crystal, symmetry, system, method, remark, result, observed
Ni₁₅O₁₆, C2/m, -, r²SCAN, -, heat of formation -1.13 eV per atom, -
TlMn₈Sr₈Na₇H₄₈, Imm2, -, r²SCAN, -, modulus of rigidity (G) 22 GPa; modulus of elasticity in tension 54 GPa, -
Si-I, -, -, r²SCAN, -, modulus of rigidity (G) 69 GPa; modulus of elasticity in tension 166 GPa, "shear modulus = 68.1 GPa (isotropic-solid value), Young's modulus = 179 GPa (single crystal, 298 K, whisker)"
ZnMg₄O₅, R3̄m, -, HSE06, -, cell volume per atom 9.4 A^3/atom, -
AlRu₄Sc₃, Pmmm, -, r²SCAN, -, density 7.57 g cm⁻³; energy relative to competing phases 11 meV/atom; cohesive energy 5.69 eV per atom; Fermi-level density of states 0.79 per eV per atom, -
AlLiSe₂, I4̄2d, -, r²SCAN, -, heat of formation -1.27 eV per atom, -
Mg3Au6Zn, P21/m, (001) surface, r²SCAN, -, surface energy per unit area 0.96 J m-2, -
YMoN3, Pna21, -, r²SCAN, -, modulus of rigidity (G) 75 GPa; modulus of elasticity in tension 195 GPa, -
VNa₂F₅, P2₁/c, -, r²SCAN+rVV10, -, modulus of rigidity (G) 23 GPa; modulus of elasticity in tension 61 GPa, -
CoNi₇Mg₂₄O₃₂, Pm3̄m, -, r²SCAN+U, -, cell volume per atom 9.2 A^3/atom, -
InPr₂Ge₂, P4/mbm, -, r²SCAN, -, E_form of the lowest-energy stoichiometric antisite pair 1.05 eV, -
Y2Si, Pnma, -, r²SCAN, -, K0 69 GPa, -
defect chalcopyrite Al₂HgSe₄, -, -, HSE06, -, "calculated smallest direct band-gap energy Eg,dir 2.46 eV", -
ReVTaS₆, P1, -, r²SCAN+rVV10, -, cell volume per atom 17.9 A^3/atom, -
Bi₂Y₂O₇, P2₁, (113) surface, r²SCAN, may be polar, surface energy per unit area 0.85 J m-2, -
Cd₂TeS, P4̄m2, -, r²SCAN+rVV10, -, cell volume per atom 29.5 A^3/atom, -